{"formula": "LaY5Bi6", "sg": "C2/m", "xc": "PET-OMAD-S (machine-learned potential)", "shear modulus (Hill average) [GPa]": 27.12, "Young's modulus (Hill average) [GPa]": 69.57, "Poisson's ratio (Hill average)": 0.283, "longitudinal speed of sound in a polycrystal [km/s]": 3.318, "transverse speed of sound in a polycrystal [km/s]": 1.826, "elastic Debye temperature [K]": 192.4}
{"formula": "TaNbC", "sg": "P3m1", "xc": "PET-OMAD-S (machine-learned potential)", "shear modulus (Hill average) [GPa]": 89.32, "Young's modulus (Hill average) [GPa]": 234.6, "elastic constant C11 [GPa]": 382.1, "elastic constant C12 [GPa]": 109.6, "elastic constant C13 [GPa]": 132.6, "elastic constant C33 [GPa]": 371.1}